First-principles data

We ran BEEF-vdW on zirconium-site titanium (8-fold site) in ZrNiCuAl (space group P-6m2, no. 187) (substituted fraction x = 1/8) and found that its density of states within about 0.4 eV of the Fermi level is 0.614 states/eV per atom.
We ran hybrid DFT (HSE06) on a TiVO4(110) slab (space group Pmc2_1, no. 26) (10.4 Å thick film) and found that its theoretical band gap is 2.30 eV.
When Ag2In2STe2Se (space group C2, no. 5) is calculated with PET-OMat-S (machine-learned potential), the shear modulus (Hill average) is 13.52 GPa, the Young's modulus (Hill average) is 36.41 GPa, the highest zone-centre vibration of the computed cell is 262.3 cm⁻¹, the energy of mixing from Ag2In2STe3 and Ag2In2SSe3 in the C2 structure is 8.537 meV/atom, the Poisson's ratio (Hill average) is 0.346 and the longitudinal speed of sound in a polycrystal is 3.243 km/s.
We ran r²SCAN-L on neutral rhodium on the platinum site in RuRhPtAl3 (space group Amm2, no. 38) (24-atom host supercell) and found that its density of states within about 0.4 eV of the Fermi level is 0.215 states/eV per atom.